Q: What does r²SCAN give for Mg$_2$Al$_2$O$_5$ (P6$_3$/mmc)?
A: The theoretical band gap is 4.5 eV.

Task: estimate the rev-vdW-DF2 result for TaC (P63/mmc).
Answer: density of states within about 0.2 eV of the Fermi energy 0.409 states/eV per atom and ⟨v$_F$⟩ 6.509 10⁵ m/s

Task: estimate the OFR2 result for Hf$_2$WCr$_2$Mo (C2/m).
Answer: enthalpy of formation -0.1 eV per atom

Q: What does PET-OMat-S (machine-learned potential) give for chalcopyrite copper gallium telluride ([100] axis strained uniaxially by +1.5%)?
A: The strain energy is 0.822 meV per atom and the tension-positive uniaxial stress is 0.631 GPa.